Calculated properties

* Ag2Ga2STe3 (Pm), P1 chemical order, 50% hetero-pairs: r2SCAN electronic DOS in a window of about ±0.4 eV centered on the Fermi energy 0.222 states/eV per atom, energy relative to the ordered C2 structure 116.2 meV/atom
* Y2Co6Al3B (P-6m2), on the lattice of Y2Ir6Al3B: mTASK electronic DOS in a window of about ±0.4 eV centered on the Fermi energy 0.410 states/eV per atom, electron spin polarization in an energy window around E_F 11.04 %, maximum site-projected spin moment 1.764 μB